{"formula": "gaseous IrH(PF3)4", "case": "name: hydridotetrakis(trifluorophosphine)iridium", "xc": "ωB97X-D3(BJ)", "largest P–Ir–P bond angle [degrees]": 119}
{"formula": "gaseous IrH(PF3)4⁻", "case": "doublet, anion of: hydridotetrakis(trifluorophosphine)iridium", "xc": "ωB97X-D3(BJ)", "largest P–Ir–P bond angle [degrees]": 120}